compound & symmetry & functional & formation energy [eV/atom] \\
\hline
Cr2Mn4Zn3N3 & C2/c & r2SCAN meta-GGA & -0.40 \\